Simulation summary

When Li(Cu) (next to 8 In and 2 Ni) in NiAgCu2In8 (space group #21) (1 in 6) is calculated with HISS, the density of states within about 0.4 eV of the Fermi energy is 0.310 states/eV per atom.

We ran DFT (PBEsol) on the RuAsSe(100) surface (space group #14) (11.2 Å film) and found that its ionization potential (IP) is 5.07 eV.

We ran TM on neutral Vac(O) in Ta2VO6 (space group #162) (27-atom cell, from the pure elements) (remark: doubtful: the cell isn't fully relaxed) and found that its ΔEf is 6.20 eV.

When neutral V(Ge) in Ti3GeO8 (space group #115) (48-atom cell) is calculated with HSE06 hybrid DFT (remark: doubtful), the computed widest band gap in the vicinity of the Fermi level is 1.465 eV.